DFT results

pair of bare Co(0001) and, as its reference, amorphous SiO₂ with 4.1 OH/nm², initial uptake of trimethylaluminium with no inhibitor, gas-phase precursor at a pressure of 10 Pa by transition-state theory on rev-vdW-DF2//r²SCAN+rVV10 (no better than guessing on published processes) (remark: this method missed its lab check on sticking probabilities; first steps on ideal surfaces, not a film's selectivity; one patch of a glass that a learned potential made; the limits are for a further step that takes 1 s or no time; the slab has a lower form; this approach missed its lab check on selectivity; uptake on Co(0001) may be too high) → lower estimate of log10 of the relative uptake rate, Co(0001) vs. SiO₂, at T = 250 °C -2.3, lower estimate of log10 of the relative uptake rate, Co(0001) vs. SiO₂, at T = 350 °C -4.7, upper bound on log10 of the uptake-rate ratio, Co(0001) to SiO₂, at 250 °C 0.0, upper bound on log10 of the uptake-rate ratio, Co(0001) to SiO₂, at 350 °C 0.0